First-principles data

At the r2SCAN+rVV10 level, In2SnSe in I-42d shows a formation energy of -0.28 eV/atom.